Calculated properties

r²SCAN predicts that the RuSrGe$_3$ (100) surface [I4mm] (13.3 Å film) has a mean density of states in a window of roughly ±0.2 eV centred on E$_F$ of 0.538 states/eV per atom.
AM05 predicts that Co$_2$La$_2$Mg [Immm] has a mean density of states in a window of roughly ±0.2 eV centred on E$_F$ of 0.786 states/eV per atom.
LDA gives the Al$_2$Au$_2$Y (100) surface [I4/mmm] (4.1 Å film) a mean density of states in a window of roughly ±0.2 eV centred on E$_F$ of 1.153 states/eV per atom.
LDA predicts that the PtRh$_3$ (0001) surface [P6$_3$/mmc] (4.4 Å film) (remark: doubtful) has a mean density of states in a window of roughly ±0.2 eV centred on E$_F$ of 1.762 states/eV per atom.
HSE06 predicts that the WNb$_2$TaC$_4$ (11-20) surface [R3m] (6.3 Å film) has a mean density of states in a window of roughly ±0.2 eV centred on E$_F$ of 0.294 states/eV per atom.
r²SCAN+D3(BJ) gives the InAu$_3$Sb$_2$ (001) surface [I4/mmm] (8.6 Å film) a mean density of states in a window of roughly ±0.2 eV centred on E$_F$ of 0.365 states/eV per atom.
r²SCAN predicts that the Ni$_2$CoTa (100) surface [I-4m2] (9.1 Å film) has a mean density of states in a window of roughly ±0.2 eV centred on E$_F$ of 0.974 states/eV per atom.
HSE06 gives the MoTaN (010) surface [Cm] (5.9 Å film) (remark: doubtful: the cells may differ in a second way, such as a distortion that only some of them made, so their differences needn't come from the stated change) a mean density of states in a window of roughly ±0.2 eV centred on E$_F$ of 0.412 states/eV per atom.
r²SCAN gives the (100) surface of Pt5Sn [C2/m] (4.2 Å film) a mean density of states in a window of roughly ±0.2 eV centred on E$_F$ of 1.405 states/eV per atom.
SG4 gives a (100) slab of AlCa$_2$F$_8$ (about 13 Å thick (on the ordered crystal's own axes), with Ba for the outermost Ca) (remark: doubtful: the cells may differ in a second way, such as a distortion that only some of them made, so their differences needn't come from the stated change) a mean density of states in a window of roughly ±0.2 eV centred on E$_F$ of 0.956 states/eV per atom.
r²SCAN gives a (100) film of TaWO4 (about 8 Å thick ({001} on the underlying tetragonal axes), with Mo for the outermost Ta) a mean density of states in a window of roughly ±0.2 eV centred on E$_F$ of 0.253 states/eV per atom.
r²SCAN predicts that Sc$_4$BBrCl$_4$ [C2/m] has a mean density of states in a window of roughly ±0.2 eV centred on E$_F$ of 0.420 states/eV per atom.
r²SCAN+SOC predicts that Sc2PBi [P63/mmc] has a mean density of states in a window of roughly ±0.2 eV centred on E$_F$ of 0.455 states/eV per atom.
r²SCAN+SOC gives the ZnAgTi$_4$ (110) surface [P4/mmm] (4.2 Å film) a mean density of states in a window of roughly ±0.2 eV centred on E$_F$ of 1.361 states/eV per atom.
HSE06 gives the Fe$_4$LuGe$_2$ (100) surface [P4$_2$/mnm] (3.5 Å film) a mean density of states in a window of roughly ±0.2 eV centred on E$_F$ of 0.366 states/eV per atom, a spin polarisation near the Fermi level of -13.49 % and a largest local spin magnetic moment μ$_{spin}$ of 3.027 μ_B.
HSE12s predicts that FeCo5 [P-3m1] has a mean density of states in a window of roughly ±0.2 eV centred on E$_F$ of 0.337 states/eV per atom, a spin polarisation near the Fermi level of -39.87 % and a largest local spin magnetic moment μ$_{spin}$ of 3.412 μ_B.
PBEsol gives the ZrMgSb (001) surface [P4/nmm] (14.7 Å film) a mean density of states in a window of roughly ±0.2 eV centred on E$_F$ of 0.319 states/eV per atom.
PBEsol gives the TiSiGe (001) surface [P2/c] (8.4 Å film) a mean density of states in a window of roughly ±0.2 eV centred on E$_F$ of 0.693 states/eV per atom.
HSEsol+SOC gives the (0001) surface of TaSn2 [P6422] (7.4 Å film) a mean density of states in a window of roughly ±0.2 eV centred on E$_F$ of 0.637 states/eV per atom.
MS-PBEl gives the Sn$_4$Rh (110) surface [Ccce] (5.5 Å film) a mean density of states in a window of roughly ±0.2 eV centred on E$_F$ of 0.480 states/eV per atom.
r²SCAN gives the (10-10) surface of La3Bi2Se [P-3m1] (11.7 Å film) a mean density of states in a window of roughly ±0.2 eV centred on E$_F$ of 0.699 states/eV per atom.
r²SCAN predicts that rock-salt plutonium antimonide has a mean density of states in a window of roughly ±0.2 eV centred on E$_F$ of 2.570 states/eV per atom, an average band velocity magnitude at E$_F$ of 1.070 10⁵ m/s, a spin polarisation near the Fermi level of 96.43 % and a largest local spin magnetic moment μ$_{spin}$ of 4.981 μ_B. In experiments on PuSb (Fm-3m), the ordered moment is 0.63 μB (for Pu).
HSE06 predicts that the (10-10) surface of Hf2NbC3 [P-3m1] (11.1 Å film) has a mean density of states in a window of roughly ±0.2 eV centred on E$_F$ of 0.179 states/eV per atom.
HISS gives a nanosheet of Pt$_4$SSe$_4$Te$_3$ [Pm] (2 layers) a mean density of states in a window of roughly ±0.2 eV centred on E$_F$ of 0.125 states/eV per atom.
HISS predicts that the VTi (001) surface [P4/nmm] (19.3 Å film) has a mean density of states in a window of roughly ±0.2 eV centred on E$_F$ of 1.053 states/eV per atom.
HSE06 predicts that the AgAuZr$_4$ (110) surface [P4/mmm] (9.2 Å film) has a mean density of states in a window of roughly ±0.2 eV centred on E$_F$ of 1.045 states/eV per atom.
HSE06 gives the Cu$_4$Pt (101) surface [I4/mmm] (10.8 Å film) a mean density of states in a window of roughly ±0.2 eV centred on E$_F$ of 0.252 states/eV per atom.
PBEsol gives the (110) surface of PtCu [Pmc21] (7.9 Å film) a mean density of states in a window of roughly ±0.2 eV centred on E$_F$ of 0.872 states/eV per atom.
HSE06 predicts that the AgCa$_2$ (101) surface [I4/mcm] (12.2 Å film) (remark: doubtful) has a mean density of states in a window of roughly ±0.2 eV centred on E$_F$ of 0.653 states/eV per atom.
PBEsol predicts that a (001) slab of CuPd$_3$Ba$_3$ (about 15 Å thick (on the ordered crystal's own axes), with Pt for the outermost Pd) has a mean density of states in a window of roughly ±0.2 eV centred on E$_F$ of 0.316 states/eV per atom.
SOGGA predicts that SnAu$_2$Sb [R-3m] has a mean density of states in a window of roughly ±0.2 eV centred on E$_F$ of 0.472 states/eV per atom and an average band velocity magnitude at E$_F$ of 9.987 10⁵ m/s.
r²SCAN+SOC predicts that the W$_2$Si (010) surface [Fddd] (6.3 Å film) has a mean density of states in a window of roughly ±0.2 eV centred on E$_F$ of 0.681 states/eV per atom.